formula	space group	theory	cell volume per atom [Å3/atom]
monoclinic Ga5As4Sb	Cm	PBE	25.1
orthorhombic TiIrO4	Cmmm	PBEsol	10.5
Mn2ZnAl	P4/mmm	MACE-MPA-0 (machine-learned potential)	13.4
orthorhombic AgAuPb8	C222	EAM (force field)	29.7
cubic Li4Zn4AsP3	P-43m	PBE	16.3
MoAg	P21/m	MACE-MPA-0 (machine-learned potential)	16.9
Ni3AuIn2	I4mm	PBEsol	15.5
triclinic In4S4TeSe	P1	PET-OMat-S (machine-learned potential)	25.3